Computed values

formula, space group, theory, cohesive energy [eV/atom], lab value
arsenic triiodide, "R-3, No. 148", r2SCAN+rVV10, 2.05, cohesive energy 1.76 eV per atom (heats of formation)
rhodium silicide, "P21/c, No. 14", r²SCAN, 5.88, -
GdVO4, I41/amd, r2SCAN+rVV10, 6.73, -
cesium lutetium sulfide (CsLu7S11), "Cmce, No. 64", r²SCAN, 5.62, -